First-principles data

Task: estimate the r2SCAN result for Ni4B3 (Pnma).
Answer: max. phonon frequency 791 1/cm, first moment of the normalized phonon density of states 353 1/cm, Debye temperature from the mean phonon frequency 678 K, largest phonon band gap 43 1/cm, vibrational energy at 0 K 65.7 meV atom⁻¹ and gravimetric heat capacity at constant volume (298 K) 0.504 kJ/(kg K)

Q: What does r2SCAN+U give for MgMn(SeO4)2 (I-4m2)?
A: The max. phonon frequency is 953 1/cm, the highest longitudinal-optic mode frequency at the Brillouin zone centre is 949 1/cm, the first moment of the normalized phonon density of states is 385 1/cm, the Debye temperature from the mean phonon frequency is 738 K, the largest phonon band gap is 324 1/cm and the vibrational energy at 0 K is 71.5 meV atom⁻¹.

Q: What does r2SCAN+rVV10 give for ZrSe3 (P21/m)?
A: The max. phonon frequency is 315 1/cm, the highest longitudinal-optic mode frequency at the Brillouin zone centre is 306 1/cm, the first moment of the normalized phonon density of states is 156 1/cm, the Debye temperature from the mean phonon frequency is 298 K, the largest phonon band gap is 39 1/cm and the vibrational energy at 0 K is 28.9 meV atom⁻¹.

Q: What does r2SCAN give for BaTeF6 (Fdd2)?
A: The max. phonon frequency is 628 1/cm, the first moment of the normalized phonon density of states is 239 1/cm, the Debye temperature from the mean phonon frequency is 458 K, the largest phonon band gap is 66 1/cm, the vibrational energy at 0 K is 44.4 meV atom⁻¹ and the gravimetric heat capacity at constant volume (298 K) is 0.457 kJ/(kg K).

Q: What does r2SCAN give for Zr3Cu4Ge2 (P-62m)?
A: The max. phonon frequency is 267 1/cm, the first moment of the normalized phonon density of states is 170 1/cm, the Debye temperature from the mean phonon frequency is 326 K, the largest phonon band gap is 0 1/cm, the vibrational energy at 0 K is 31.6 meV atom⁻¹ and the gravimetric heat capacity at constant volume (298 K) is 0.314 kJ/(kg K).

Q: What does r2SCAN give for Sm3MnAlS7 (P63)?
A: The max. phonon frequency is 492 1/cm, the highest longitudinal-optic mode frequency at the Brillouin zone centre is 491 1/cm, the first moment of the normalized phonon density of states is 205 1/cm, the Debye temperature from the mean phonon frequency is 393 K, the largest phonon band gap is 67 1/cm and the vibrational energy at 0 K is 38.1 meV atom⁻¹.

Task: estimate the r2SCAN+U result for CaNi2O4 (P2/c).
Answer: max. phonon frequency 672 1/cm, highest longitudinal-optic mode frequency at the Brillouin zone centre 672 1/cm, first moment of the normalized phonon density of states 374 1/cm, Debye temperature from the mean phonon frequency 717 K, largest phonon band gap 0 1/cm and vibrational energy at 0 K 69.5 meV atom⁻¹

Task: estimate the r2SCAN result for Ba3ZnTe2O9 (P-3m1) (remark: has imaginary modes; may be too low, without LO-TO splitting).
Answer: max. phonon frequency 661 1/cm

Task: estimate the r2SCAN+U result for YCrW2O8 (P2/c).
Answer: max. phonon frequency 820 1/cm, highest longitudinal-optic mode frequency at the Brillouin zone centre 808 1/cm, first moment of the normalized phonon density of states 372 1/cm, Debye temperature from the mean phonon frequency 714 K, largest phonon band gap 0 1/cm and vibrational energy at 0 K 69.3 meV atom⁻¹

Q: What does r2SCAN give for ordered Ba1.5Sr0.5CaWO6 (P1)?
A: The max. phonon frequency is 827 1/cm, the first moment of the normalized phonon density of states is 300 1/cm, the Debye temperature from the mean phonon frequency is 575 K, the largest phonon band gap is 94 1/cm, the vibrational energy at 0 K is 55.8 meV atom⁻¹ and the gravimetric heat capacity at constant volume (298 K) is 0.356 kJ/(kg K).

Q: What does r2SCAN give for ScNbSi2O8 (I-4m2)?
A: The max. phonon frequency is 1123 1/cm, the highest longitudinal-optic mode frequency at the Brillouin zone centre is 1116 1/cm, the first moment of the normalized phonon density of states is 485 1/cm, the Debye temperature from the mean phonon frequency is 930 K, the largest phonon band gap is 182 1/cm and the vibrational energy at 0 K is 90.2 meV atom⁻¹.

Q: What does r2SCAN give for LaAl12O19 (P63mc) (remark: has imaginary modes; may be too low, without LO-TO splitting)?
A: The max. phonon frequency is 859 1/cm.